Computed values

r2SCAN meta-GGA predicts that a single interstitial Bi atom in a-La2O3 (charge state +2, averaged over the lowest-energy site in each cell) (remark: this method missed its lab check; a learned potential made the glass; an electronic state is unsure) has a d_min(Bi–X), X = any neighbouring atom of 2.13 Å.